compound & space group & system & method & remark & result \\
\hline
added fluorine atom in amorphous TiN & - & in one cell, at the highest saddle of the easiest endless path, with nearby atoms Ti 1.94, Ti 2.05, N 2.16, Ti 2.25 Å away & r2SCAN meta-GGA & a learned potential made the glass & Bader charge Q_B of fluorine -0.80 e; approx. partial volume V_F 6.4 Å³; change in the cell's magnetic moment on adding F 1.06 μB; maximum host-atom displacement d_max (found for nitrogen) 1.20 angstrom \\
HfZrO4 & Pc & Si–F defect pair (Si_Hf–F_O), polar orthorhombic phase, Hf and Zr in alternate (001) planes, charge -1, on the O site with 2 Hf at 2.13 to 2.25 Å and 2 Zr at 2.13 to 2.26 Å, atom: F with 1 Hf at 2.10 Å, 2 Zr at 2.17 to 2.35 Å and 3 O at 2.43 to 2.51 Å, part of the defect & r2SCAN meta-GGA & - & ground-state Bader charge of F -0.81 e \\
pristine ruthenium (0001) substrate & - & F atom (bonded to W, and to Ru of the surface; F-W 1.99 Å, F-surface Ru 2.25 Å; one of 3 alike) of intact adsorbed WF6, coverage 0.99 per nm² & r2SCAN on r2SCAN+rVV10 geometries & - & Bader charge on F in the ground state -0.66 e; Bader charge on F in the core-hole state, including the charge of the hole -0.03 e; extra electrons in the adsorbate's Bader volumes with the core hole relative to the ground state (overestimate of charge transfer) 0.59; initial-state ΔBE(F 1s) range across like atoms (max − min) 0.57 eV \\
CaF2 & Fm-3m & O on F's site next to interstitial H, charge 0, atom: F with 4 Ca at 2.33 to 2.43 Å and 1 O at 2.69 Å, 2.3 Å from the defect & r2SCAN meta-GGA & - & ground-state Bader charge of F -0.85 e; shift in the QTAIM atomic charge of F from its value in the defect-free crystal 0.00 e \\
gaseous iodine pentafluoride (IF5) & - & F atom (bonded to I; F-I 1.83 Å), isolated molecule & r2SCAN on r2SCAN+rVV10 geometries & - & Bader charge on F in the ground state -0.57 e; Bader charge on F in the core-hole state, including the charge of the hole 0.07 e \\
bare Mo(110) & - & F atom (in F4Mo; bonded to Mo) of reacted MoF6 (split into F4Mo (on Mo) and 2 × F (on Mo)), coverage 0.89 per nm² & r2SCAN on r2SCAN+rVV10 geometries & other products may be lower & Bader charge on F in the ground state -0.62 e; Bader charge on F in the core-hole state, including the charge of the hole 0.00 e; extra electrons in the adsorbate's Bader volumes with the core hole relative to the ground state (overestimate of charge transfer) 0.78 \\
pristine CoSi2(111) terminated by a complete Si–Co–Si triple layer & - & F atom (bonded to Ti, and to Si of the surface; one of 2 alike) of intact adsorbed TiF4, coverage 0.91 per nm² & r2SCAN on r2SCAN+rVV10 geometries & - & Bader charge on F in the ground state -0.83 e; Bader charge on F in the core-hole state, including the charge of the hole -0.10 e; extra electrons in the adsorbate's Bader volumes with the core hole relative to the ground state (overestimate of charge transfer) 0.43 \\
TiN(111) covered by 2/3 ML O + 1/3 ML OH, both on the N sites that continue the bulk lattice & - & F atom (bonded to Ti of the surface; one of 2 alike) of reacted F2 (split into 2 × F (on Ti)), coverage 1.08 per nm² & r2SCAN on r2SCAN+rVV10 geometries & an idealized termination; other products may be lower & Bader charge on F in the ground state -0.66 e; Bader charge on F in the core-hole state, including the charge of the hole 0.02 e; extra electrons in the adsorbate's Bader volumes with the core hole relative to the ground state (overestimate of charge transfer) 0.36; initial-state ΔBE(F 1s) range across like atoms (max − min) 0.10 eV \\
hydroxylated monoclinic HfO2(-111), with 2.3 terminal OH and 2.3 bridging OH per nm² & - & F atom (bonded to Hf of the surface) of reacted CF2 (split into CHF (with H from the slab, on O) and F (on Hf)), coverage 0.76 per nm² & r2SCAN on r2SCAN+rVV10 geometries & other products may be lower & Bader charge on F in the ground state -0.72 e; Bader charge on F in the core-hole state, including the charge of the hole 0.01 e; extra electrons in the adsorbate's Bader volumes with the core hole relative to the ground state (overestimate of charge transfer) 0.27 \\
amorphous Al2O3 with 7.2 F per nm² & - & surface F atom (bonded to Al, and to Hf of the adsorbate; 0.5 Å below the adsorbate-free surface's top heavy atom; one of 2 alike) beside reacted HfCl4 (split into Cl3Hf (on F and O) and Cl (on Al)), coverage 0.90 per nm² & r2SCAN on r2SCAN+rVV10 geometries & one small patch, and a learned potential made the glass; the surface is metastable, as it has a lower form; other products may be lower & Bader charge on F in the ground state -0.85 e; Bader charge on F in the core-hole state, including the charge of the hole -0.04 e; initial-state ΔBE(F 1s) range across like atoms (max − min) 0.26 eV \\
O-covered Ir(111) (0.25 ML, fcc sites, 2×2) & - & F atom (in a molecule with no bond to the surface; bonded to Cl; F-Cl 1.66 Å) of intact adsorbed ClF3, coverage 0.98 per nm² & r2SCAN on r2SCAN+rVV10 geometries & partly dissociated, with a bond stretched by over 18%; at best metastable, as a reacted form is lower & Bader charge on F in the ground state -0.40 e \\
Si2N2O & Cmc21 & vacancy–F defect pair (V_O–F_O), charge +1, atom: F with 2 Si at 1.78 to 1.79 Å, part of the defect & r2SCAN meta-GGA & - & ground-state Bader charge of F -0.92 e \\
AuAl2 & Fm-3m & interstitial F, most stable site, F next to 2 Al & r2SCAN meta-GGA & - & QTAIM atomic charge q(F) -0.97 e; F Bader volume 11.8 Å³ \\
β-Si3N4(0001) with 6.0 NH2 and 6.0 NH per nm² & - & F atom (bonded to N of the surface) of reacted F2 (split into FH2N (with NH2 from the slab, with no bond to the surface) and F (on Si)), coverage 0.67 per nm² & r2SCAN on r2SCAN+rVV10 geometries & other products may be lower; less sure, as electrons probably drifted into a level that the hole pulls down & Bader charge on F in the core-hole state, including the charge of the hole 0.16 e; extra electrons in the adsorbate's Bader volumes with the core hole relative to the ground state (overestimate of charge transfer) 0.45 \\
a-SiO2 with CH3 bonded to surface Si at 4.1 groups/nm² & - & F atom (in F2N; bonded to N; one of 2 alike) of reacted NF3 (split into CH3F2N (with CH3 from the slab, with no bond to the surface) and F (on Si)), coverage 0.69 per nm² & r2SCAN on r2SCAN+rVV10 geometries & one small patch, and a learned potential made the glass; other products may be lower & Bader charge on F in the ground state -0.36 e; Bader charge on F in the core-hole state, including the charge of the hole 0.18 e; extra electrons in the adsorbate's Bader volumes with the core hole relative to the ground state (overestimate of charge transfer) 0.26 \\
fluorinated MgO(111), with 13.1 bridging F per nm² & - & surface F atom (bonded to 3 Mg; level with the surface's top heavy atom; one of 12 alike) & r2SCAN on r2SCAN+rVV10 geometries & - & Bader charge on F in the ground state -0.86 e; Bader charge on F in the core-hole state, including the charge of the hole -0.01 e \\
pristine cobalt (0001) substrate & - & F atom (bonded to 3 Co of the surface; one of 3 alike) of reacted NF3 (split into N (on Co) and 3 × F (on Co)), coverage 1.19 per nm² & r2SCAN on r2SCAN+rVV10 geometries & other products may be lower & Bader charge on F in the ground state -0.69 e; Bader charge on F in the core-hole state, including the charge of the hole -0.05 e; extra electrons in the adsorbate's Bader volumes with the core hole relative to the ground state (overestimate of charge transfer) 0.41; initial-state ΔBE(F 1s) range across like atoms (max − min) 0.10 eV \\
AlN(0001), with three F for every four top Al atoms & - & surface F atom (bonded to Al; 0.2 Å below the adsorbate-free surface's top heavy atom) beside reacted HCl (split into Cl (on Al) and H (on F)), coverage 1.00 per nm² & r2SCAN on r2SCAN+rVV10 geometries & the slab has an unscreened polarization field; other products may be lower & Bader charge on F in the ground state -0.87 e; Bader charge on F in the core-hole state, including the charge of the hole -0.03 e \\
clean NiSi(010) (Pnma setting, b the shortest axis) & - & F atom (bonded to Si of the surface) of reacted MoF6 (split into F4Mo (on Ni and Si) and 2 × F (on Si)), coverage 0.89 per nm² & r2SCAN on r2SCAN+rVV10 geometries & the thin slab distorts; the surface is metastable, as it has a lower form; other products may be lower & Bader charge on F in the ground state -0.85 e; Bader charge on F in the core-hole state, including the charge of the hole -0.07 e; extra electrons in the adsorbate's Bader volumes with the core hole relative to the ground state (overestimate of charge transfer) 0.34 \\
m-ZrO2 & - & Ge–F defect pair (Ge_Zr–F_O), charge +1, on the O site with 3 Zr at 2.05 to 2.16 Å, atom: F with 2 Zr at 2.20 to 2.27 Å, 1 Ge at 2.39 Å and 5 O at 2.60 to 2.80 Å, part of the defect & r2SCAN meta-GGA & - & ground-state Bader charge of F -0.80 e \\
CuAl2 & I4/mcm & F diffusing interstitially, at the highest saddle for diffusion in three dimensions, F next to 2 Al & r2SCAN meta-GGA & - & QTAIM atomic charge q(F) -1.04 e; F Bader volume 10.8 Å³ \\
pristine copper (111) substrate & - & F atom (bonded to Ta; F-Ta 1.84 Å) of intact adsorbed TaF5, coverage 1.14 per nm² & r2SCAN on r2SCAN+rVV10 geometries & - & Bader charge on F in the ground state -0.59 e \\
InGaZnO4 & P2/m & F–F defect pair (F_i–F_i), Ga and Zn ordered in rows, charge -2, on the O site with 2 Ga at 1.90 Å and 2 Zn at 1.99 to 2.34 Å, atom: F with 1 Ga at 1.87 Å, 2 Zn at 1.99 to 2.18 Å and 2 O at 2.37 to 2.42 Å, part of the defect & r2SCAN meta-GGA & - & ground-state Bader charge of F -0.80 e \\
clean Ge(100)-p(2×2) with buckled dimers & - & F atom (bonded to Ge of the surface) of reacted NF3 (split into F2N (on Ge) and F (on Ge)), coverage 0.78 per nm² & r2SCAN on r2SCAN+rVV10 geometries & other products may be lower & Bader charge on F in the ground state -0.71 e; Bader charge on F in the core-hole state, including the charge of the hole 0.00 e; extra electrons in the adsorbate's Bader volumes with the core hole relative to the ground state (overestimate of charge transfer) 0.26 \\